## amorphous SiO2 surface at a coverage of 4.1 OH per nm², C atom (in C7H18NSi, which has no bond to the surface; bonded to 2 H and 2 C; one of 2 alike) of reacted trimethyl(pyrrolidino)silane (turned into C7H18NSi (with H from the slab, with no bond to the surface)), adsorbate coverage of 0.69 per nm²
HSE06 ΔSCF on r2SCAN+rVV10 geometries results
remark: not checked against measurements; one small patch, and a learned potential made the glass; the surface is metastable, as it has a lower form; other products may be lower
core-level C 1s binding-energy shift (relative to C bonded to 2 H and 2 C in gaseous SiMe3(NC4H8)): 0.21 eV